compound	symmetry	system	theory	remark	electron effective mass [m_e]
Cd4S3Se	P-43m	+2% uniaxial strain along [110], other dimensions held	GLLB-SC	-	0.14
NASICON-type RbSn2P3O12	-	-	GGA-PBEsol	-	0.53
LaScSe3	P3m1	-	GGA-PBE	-	1.69
CdMgSSe	#156	-	rSCAN	-	0.20
Pb2SnTiO6	#6	-	GGA-PBE	-	0.60
Ti3SiO8	#5	-	GGA-PBEsol	doubtful	1.44
In2SeS	P-3m1	-	PBE+D3(BJ)	-	0.10
Y2GaVO7	Cm	-	GGA-PBEsol	doubtful	3.84
CaZn3O4	#160	-	GGA-PBEsol	-	0.21
MgCdTe2	#156	+1.5% isotropic strain within the (0001) plane	r²SCAN	-	0.15
MoSeTe	#160	-	PBE+D3(BJ)	-	0.49
Hg2Mg2SeSTe2	Pmm2	-	PW91	-	0.08